Formula, System, Theory, Remark, Mean bond length of O bound to 3 cations (at the surface) [Å], Mean Bader charge of O bound to 3 cations (at the surface) [e]
freestanding (100)-oriented tetragonal ZrO2 (P42/nmc) thin film with a thickness of 6 cation layers, "indexing cell: 3.6 × 3.6 × 5.2 Å, adsorbates: none", r²SCAN+rVV10, "not checked against measurements; the film left that phase as it relaxed, and what it became depends on the search", 2.15, -1.32